Q: What does DFT-r2SCAN give for PdW₃₁ (Fm3̄m)?
A: The calculated density is 18.97 g cm⁻³, the cohesive energy E_c is 7.80 eV atom⁻¹ and the N(E_F) is 0.419 per eV per atom.

Q: What does DFT-r2SCAN give for Cu₂InMgSe₄ (I4̄)?
A: The mean atomic volume is 23.8 Å³/atom.